First-principles data

Q: What does r2SCAN shifted to the HSE06 gap give for Ag8SiSe6 (space group Pmn21, #31)?
A: The calculated onset above band gap is 0.08 eV, the onset of direct absorption at 10 per μm is 2.58 eV, the direct absorption at 589 nm is 6.8 per μm and the efficiency of an ideal solar cell 0.5 μm thick by direct absorption is 28.1 %.

Q: What does r2SCAN shifted to the HSE06 gap with spin–orbit coupling give for BaZrTe3 (space group Pnma, #62)?
A: The calculated onset above band gap is 0.05 eV, the onset of direct absorption at 10 per μm is 1.49 eV, the direct absorption at 589 nm is 30 per μm and the efficiency of an ideal solar cell 0.5 μm thick by direct absorption is 2.2 %.

Q: What does r2SCAN+rVV10 shifted to the HSE06 gap give for AgGaSe2 (space group P-4m2, #115)?
A: The calculated onset above band gap is 0.02 eV, the onset of direct absorption at 10 per μm is 2.35 eV, the direct absorption at 589 nm is 6.6 per μm and the efficiency of an ideal solar cell 0.5 μm thick by direct absorption is 29.6 %.

Task: estimate the r2SCAN+rVV10 shifted to the HSE06 gap result for Ba8RhAs3Cl4 (space group R-3m, #166).
Answer: calculated onset above band gap 0.17 eV, onset of direct absorption at 10 per μm 2.13 eV, direct absorption at 589 nm 6.6 per μm and efficiency of an ideal solar cell 0.5 μm thick by direct absorption 20.6 %